Calculated properties

At the HSE06 on r2SCAN geometries level, an O atom (bonded to 3 In and 1 Zn at 2.02 to 2.15 Å) in a-In–Ga–Zn–O with cation ratio In:Ga:Zn = 3:1:1 (quenched sample no. 6, free of defects) (remark: such values missed their lab check; a learned potential made the glass) shows an electric quadrupole coupling constant C_Q of the O-17 nucleus of -1.92 MHz.
According to CCSD(T) with a fixed core hole on r2SCAN+rVV10 geometries, a C atom (bonded to 3 H and C; one of 2 alike) of gaseous diethyl sulfide (Et2S) (isolated molecule) has a shift in C 1s core ionisation energy relative to carbon attached to 4 H in CH4 gas of -0.14 eV.
At the DFT (r2SCAN) level, beryllium incorporated on the ruthenium sublattice in RuSi in Pm-3m, No. 221 shows a Bader charge on Be of 1.54 e, an atomic magnetic moment of beryllium of 0 μB, a relaxation volume ΔV_rel of -2.0 Å³, a shortest Be-Si interatomic distance of 2.49 Å and a shortest Be-Ru interatomic distance of 2.86 Å.
According to RPBE, Pt_4 cluster on the clean TiC(100) surface (unreacted with the surface) (remark: the same calculation in r2SCAN+rVV10 missed its lab check) has a relative energy of the upright or heaped isomer with respect to the flat-lying isomer of 0.08 eV.
At the r2SCAN on HSE06 geometries level, lanthanum incorporated on the hafnium sublattice paired with yttrium incorporated on the hafnium sublattice in polar orthorhombic HfO2 in Pca2_1, No. 29 (charge -1, spin 1/2, about C1 symmetry, nucleus: Y with 7 O at 2.14 to 2.40 Å, part of the defect, 2.23 Å from the atom with the most spin) (remark: this charge is never the stable one; the electron may be partly the host's own; the isotropic part lacks core polarization) shows an A_iso(⁸⁹Y) of 6.06 MHz and an anisotropic ⁸⁹Y hyperfine parameter b (A∥ = a + 2b) of -0.55 MHz.
According to r2SCAN+rVV10//rev-vdW-DF2, the dissociation of adsorbed SiH2Cl2 into adsorbed SiHCl2 and H on the I-covered, Si-terminated TaSi2(10-12) surface (6.5 I nm⁻²) (1.53 nm² surface supercell) (remark: not checked against measurements; the surface itself rearranges; an adsorbed state may be short-lived; it may split as it lands; the layer rearranges into a higher form than its reference, and a lower one may exist; the search may have missed a lower arrangement of the layer) has a surface reaction energy ΔE, each adsorbate in its own cell of 0.75 eV.
According to hybrid DFT (HSE06), interstitial oxygen near the interface between amorphous HfO2 and the underlying amorphous In2O3 (at a depth of 1.4 Å in amorphous In2O3 from interface 1, bonded to 2 In + 1 O for q = +2 and to 4 In for q = -2) (remark: one site in one model; its depth differs with its charge) has a total spin magnetic moment (q = +1) of 1 μB, a d(O–O), shortest bond of the O atom, q = +1 of 1.302 Å, a net atomic charge on the O atom from IAO population analysis, charge state +1 of -0.14 e and a highest Hirshfeld atomic spin density, on O, q = +1 of 0.49 μB.
According to r2SCAN+rVV10 with HSE06 band edges, strontium incorporated on the magnesium sublattice in MgZnSe2 in P-4m2, No. 115 (ordered phase of the alloy) (remark: a further charge may be stable) has a highest stable defect charge state of 1 e and a lowest stable charge state q of 0.00 e.
According to LAK on r2SCAN geometries, an O atom (bonded to 3 In and 1 Zn; 3.53 Å from the defect) at an O vacancy (charge +2; the missing O was bonded to 2 In and 2 Zn; nearest metals In at 2.2 Å, Zn at 2.5 Å, Zn at 2.5 Å, Zn at 2.9 Å and Zn at 3.2 Å) in a-In–Ga–Zn–O with cation ratio In:Ga:Zn = 5:1:6 (remark: such values missed their lab check; a learned potential made the glass; includes a lasting rearrangement of the glass; the sign means little, as η is near 1) has an electric quadrupole coupling constant C_Q of the O-17 nucleus of 2.54 MHz.
At the DFT (r2SCAN) level, Si in P6_3/mmc, No. 194 (hexagonal-diamond structure, in tension along [2-1-10], other stresses relaxed) (remark: not checked against measurements) shows a nominal tensile strain at the stress maximum of 25 %.
According to PBEsol at r2SCAN's lattice, boron incorporated on the carbon sublattice paired with boron incorporated on the silicon sublattice in 4H-SiC (4H polytype, charge 0, Cs symmetry, local vibrational mode: the highest of 2, mostly of atoms other than the defect's B and B, in a phonon gap) (remark: its lab check passed, but had no case like this) has a ν_harm of 678 1/cm.
According to RPBE on r2SCAN geometries, silicon interstitial in amorphous Ni50Ta50 (geometry-optimized from the largest cavities, site average) (remark: not checked against measurements; a learned potential made the glass) has an E_sol vs. bulk Si of -0.64 eV.
At the r2SCAN+rVV10 level, Sn-substituted perovskite SrZrO3 (6 Sn on Zr sites per 8 formula units) (disorder modeled by one quasirandom supercell at zero stress) (remark: not checked against measurements) shows an E − 0.25 E(perovskite SrZrO3) − 0.75 E(perovskite SrSnO3) of -28.3 meV per formula unit.
At the RPBE on rescaled r2SCAN geometries level, P trapped at a vacancy of Rh in RhSi in Pnma (P next to 5 Rh and 3 Si, one Si atom moved from its own site to a site of Rh) (remark: not checked against measurements; the lowest interstitial has a host atom off its site, which may take a high barrier to reach; in the undisturbed crystal it would dissolve less, bind to vacancies more strongly and perhaps move faster) shows a vacancy trapping energy of interstitial phosphorus neglecting zero-point energy (positive when trapping is favorable) of 2.34 eV and an energy released when the vacancy captures an interstitial P atom (positive if exothermic, with r²SCAN zero-point correction) of 2.34 eV.
At the r2SCAN-D4//ωB97X-D3(BJ) level, the gas-phase ligand exchange Cu(acac)2 + AlI3 → Cu(acac)I + Al(acac)I2 (acac: acetylacetonate) (remark: not checked against measurements) shows a H(products) − H(reactants) at 298 K of -151.3 kJ/mol.
At the HSE06 on r2SCAN geometries level, an O atom (bonded to 2 In and 1 Ga; 3.14 Å from the defect) at an O vacancy with one H 3.7 Å away (charge -1; as H on metal; the missing O was bonded to 1 In and 2 Ga; the metals nearest to the vacant site are In at 1.5 Å, In at 2.0 Å, In at 2.4 Å, In at 3.3 Å and Ga at 3.3 Å) in amorphous In-Ga-O with In:Ga = 1:1 (remark: such values missed their lab check; a learned potential made the glass; it may ionize in a larger cell; metals trap two of the electrons, and in HSE06 such forms are almost never as stable as charge +1) shows an electric quadrupole coupling constant C_Q of the O-17 nucleus of 5.64 MHz.
According to r2SCAN+rVV10, diamond(100)-(2×1), with one H on each dimer atom, after adsorbing 4.0 HF per nm² (1.01 nm² cell) (remark: a rebuilt layer, which a real surface needn't reach) has a pre-modification mean Bader charge of surface C that becomes bonded to 1 added H of 0.01 e, a mean net atomic charge (Bader) after modification, surface C with 1 added H neighbors of 0.03 e, a dbb(C–C), mean over intact back bonds, before modification, surface C bonded to 1 added H of 1.538 Å and a dbb(C–C), mean over intact back bonds, after modification, surface C bonded to 1 added H of 1.530 Å.
At the TASK on r2SCAN geometries level, Zn-substituted 4H-SiC (P63mc, 2.78% of C atoms replaced, dopant density 1.3×10²¹ cm⁻³) (r2SCAN cell dimensions of the dopant-free crystal, periodic neutral dopants, h site 4-fold coordinated by Si, local point group 3m, spin-orbit effects excluded) (remark: not checked against measurements; another form is close in energy, and other methods may prefer it) shows a calculated mean energy of the lowest majority-spin impurity band in the gap above the valence band edge of 1.32 eV, a calculated bottom of the lowest in-gap impurity band (majority spin) above the VBM of 1.15 eV, a calculated top of the lowest impurity band in the majority-spin channel in the band gap, measured from the valence band maximum of 1.39 eV, an occupation of the lowest in-gap majority-spin impurity band of 100 %, a Zn site-projected fraction of the lowest majority-channel impurity band in the gap of 31 % and a share on Zn's neighbours of the lowest majority-spin impurity band in the gap of 30 %.
At the ωB97M-V/C-PCM//B3LYP-D4 level, the Ti–N bond-breaking reaction of Ti(OH)3-NHTi(OH)3 (a cluster representing an oxidized titanium nitride surface) with Cl⁻ in water (microsolvated by 3 extra waters, 1 mol/L etchant, metal binds the entering ligand first) (remark: this method missed its lab check; the metal has fewer neighbors than in many solids, so may react far more easily than its film; the metal may hold too few waters; ωB97M-V's barriers on metals are below measured ones; forms with a further bridge, which can be much lower, were left out) shows a ΔG‡(25 °C, largest rise from reactants or any earlier minimum) of 30.7 kJ/mol and a log10 of the pseudo-first-order Eyring rate constant per bond in s⁻¹ at 25 °C and 1 mol/L etchant of 7.4.
According to r2SCAN+rVV10//rev-vdW-DF2, the dissociation of adsorbed CH3CCH2 into adsorbed CH3CCH and H on Si/Ti-terminated C54 TiSi2(131) (a < b < c setting) (remark: not checked against measurements) has a surface reaction energy ΔE, each adsorbate in its own cell of -0.08 eV.
According to r2SCAN with a full core hole, the O atom (of those within 4 Å) whose 1s level changes most at an O vacancy (charge +2) in amorphous Ga-Zn-O with Ga:Zn = 5:1 (remark: such values missed their lab check; a learned potential made the glass; some sites include a lasting rearrangement of the glass) has a mean O K-edge absorption threshold energy over the 5 sites coordinated to 3 Ga and 1 Zn (defined at 0.25 Mb, 1 eV broadening, energy axis calibrated on the measured ZnO peak) of 532.70 eV, a site-averaged O K-edge XANES centroid (35 sites, range 528–548 eV, broadening 1 eV, aligned to the experimental ZnO peak) of 538.65 eV, a spectral centre of mass of the O K-edge absorption (528 to 548 eV, 1 eV smearing, calibrated using the measured peak of ZnO, minimum among 35 sites) of 538.20 eV, a spectral centre of mass of the O K-edge absorption (528 to 548 eV, 1 eV smearing, calibrated using the measured peak of ZnO, maximum among 35 sites) of 539.19 eV, a dispersion (1 s.d.) of oxygen K-edge X-ray absorption centroids across 35 sites of 0.25 eV and an O K-edge XAS centroid (528–548 eV, 1 eV broadening, calibrated to the measured ZnO peak), averaged over the 6 sites bonded to 2 Ga and 1 Zn of 538.63 eV.
According to RPBE, an isolated Au adatom on Cu(111) under 1.5% biaxial compressive strain (remark: not checked against measurements) has a ΔE_hop, easy direction of 0.053 eV.
At the ωB97M-V/SMD//B3LYP-D4 level, the aqueous cleavage of the Ge-Si bond of Ge(OH)-Si at a corner of a ten-atom cage cut from silicon and capped with H, as on a (111) face, with Si elsewhere (a cluster model of SiGe) by F⁻ (microsolvated by 3 additional H2O, c(etchant) = 1 mol/L, direct path without an adduct) (remark: this method missed its lab check) shows a ΔGRC relative to isolated reactants (T = 25 °C) of 25.9 kJ/mol, an activation free energy with respect to the isolated reactants at 25 °C (Ge–Si scission with Ge–F formation and H transfer) of 148.3 kJ/mol and a ΔG of the product complex vs. separated reactants (25 °C) of 31.1 kJ/mol.
According to PBE0-D3(BJ)//ωB97X-D3(BJ), the gas-phase dissociative ionization e⁻ + Hf(NMe2) → Hf + NMe2⁺ (rearranged) + 2 e⁻ (remark: not checked against measurements; an atom's spin-orbit lowering may be too small) has a thermochemical onset at 0 K of 9.77 eV.
According to DFT (r2SCAN), ZnO (P63mc) with B on 1.39% of the Zn sites (5.9×10²⁰ cm⁻³) (periodic array of neutral dopants, at the undoped r2SCAN lattice) (remark: not checked against measurements) has a spin–orbit coupling (SOC) contribution to the Fermi level position above the conduction band bottom for rigid-band filling of the pure host to the same electron density of 0.000 eV.
According to ωB97X-D3(BJ), the gas-phase Ga(CH3)3 + Si2Cl6 silylation product complex before separation into Ga(SiCl3)(CH3)2 and SiCl3CH3 (singlet state) has an entropy with respect to the infinitely separated reactants (298 K, 1 bar) of -160.6 J/(mol K), a r_Ga–Cl (extra reactant–reactant bond) of 2.70 Å, a Ga-Cl Mayer bond order (extra bond between the reactants) of 0.21 and a Hirshfeld fragment charge (first reactant) of 0.01 e.
At the r2SCAN+rVV10 level, individual Ti atom on a free-standing 1H-MoSe2 membrane with a hole of one Mo atom and the six Se atoms bonded to it (remark: not checked against measurements; may not be converged; the empty opening is metastable; leaving the opening costs more) shows an Eb for penetration through the sheet, from the most stable site of 0.78 eV.
At the r2SCAN+rVV10 level, the reaction AlCl3(g) → AlCl2* + Cl* (dissociative adsorption; AlCl2 goes to the N atom and Cl to the Al atom) at two top atoms that face each other across a trough (bare Al and bare N) on clean AlN(10-10) surface (1.23 nm² surface cell) (remark: so low a frequency is only rough) shows a TS imaginary frequency (lower bound) of 58 1/cm.
At the r2SCAN ΔSCF on r2SCAN+rVV10 geometries level, a surface Co atom (bonded to 9 Co, and to Cl of the adsorbate; 0.2 Å above the adsorbate-free surface's top heavy atom; one of 3 alike) beside intact adsorbed AlCl3 on clean Co(0001) (coverage = 1.19/nm2) (remark: its lab check passed, but had no case like this; its calibration, in a metal, may not carry over; at best metastable, as a reacted form is lower; about the mean of a spin-split line) shows an EB(Co 2p3/2) (EF = 0, calibrated to one experimental line) of 778.25 eV.
At the ωB97M-V/SMD//B3LYP-D4 with 12 explicit outer waters plus a DLPNO-CCSD(T) correction found without them level, the acid dissociation [Pt(C2HO4)(H2O)3]⁺(aq) ⇌ [Pt(C2O4)(H2O)2](aq) + H2O + H⁺(aq) (ligand, in any protonation state: oxalate) (remark: the same calculation in ωB97M-V/SMD missed its lab check; the method's mean absolute error on like measurements is 1.9 log units) shows a pKa (25 °C) of -5.2.
According to HISS, interstitial H in amorphous In-W oxide (In:W = 14:1) (remark: a learned potential made the glass; not checked against measurements; single trapped electrons weren't searched, and may be lower in hybrids; some of its traps are shallow in r2SCAN, and may ionise in a larger cell) has a spread (σ) between samples of the ε(+1/-1) level, each charge at its own most stable site of 0.19 eV.
According to DFT (r2SCAN), a Ga atom (bonded to 4 O at 1.82 to 1.90 Å) in amorphous Ga-Zn-O with Ga:Zn = 2:1 (quenched sample no. 3, free of defects) (remark: such values missed their lab check; a learned potential made the glass) has a ⁷¹Ga quadrupolar coupling constant C_Q of -16.6 MHz and an asymmetry parameter η of the electric field gradient tensor of 0.81.